PBEsol gives N diffusion along the Σ11 (113)[1$\bar{1}$0] symmetric tilt grain boundary in fcc Ir (remark: the same calculation in r2SCAN missed its lab check) an E$_{seg}$ relative to the most stable bulk Ir site (negative = bound) of -0.61 eV.